When Co2O(SO4) (space group I41/amd) is calculated with r2SCAN+U+rVV10, the computed energy gap is 2.5 eV. When PBr$_3$ (space group Pnma, No. 62) is calculated with r2SCAN+rVV10, the computed energy gap is 3.3 eV. When SrSm2BeO5 (space group C2221) is calculated with HSE06 (remark: 4f levels left out), the computed energy gap is 5.3 eV. When Li2BeCl4 (space group Pnma) is calculated with r2SCAN0, the computed energy gap is 9.1 eV. When CsCuHgSe2 (space group I-4m2) is calculated with r2SCAN+rVV10, the computed energy gap is 0.6 eV. When CuMnP$_2$S$_6$ (space group C2, No. 5) is calculated with r2SCAN+rVV10, the computed energy gap is 0.2 eV. When K$_2$TlFe$_3$O$_6$ (space group P1, No. 1) is calculated with HSE06, the computed energy gap is 3.9 eV. When Eu$_3$(PO$_4$)$_2$ (space group R-3m, No. 166) is calculated with HSE06, the computed energy gap is 3.2 eV.